Q: What does r²SCAN+rVV10 give for C11H10CdN2O5 (P-1)?
A: The average Bader volume per N atom is 13.9 Å3, the average Bader volume per H atom is 4.8 Å3, the average Bader volume per Cd atom is 15.2 Å3, the average Bader volume per C atom is 9.2 Å3 and the average Bader volume per O atom is 16.3 Å3.

Task: estimate the r²SCAN+rVV10 result for K2CaZrSe4 (P2/m).
Answer: average Bader volume per K atom 21.2 Å3, average Bader volume per Ca atom 13.5 Å3, average Bader volume per Zr atom 13.9 Å3 and average Bader volume per Se atom 37.6 Å3